{"formula": "OH-terminated α-cristobalite SiO₂(101) with 4.9 single Si-OH groups per nm²", "case": "band of the Hf-O stretch of OH bonded to Hf (mixed with the motion of the slab's own bonds; the higher in wavenumber of 2 such; one mode per cell) at the reacting site after the step Hf-O-H* + SiH(NMe2)3 → Hf-O-SiH(NMe2)2* + HNMe2 (earlier: HfCl4 binds at O-H and loses Cl as HCl, then H2O replaces the grafted group's Cl with OH, releasing HCl (three times)), computational cell 1.6 nm² in area", "xc": "GGA-PBEsol", "remark": "the product may have lower forms", "mean length of the stretching bonds [Å]": 1.935}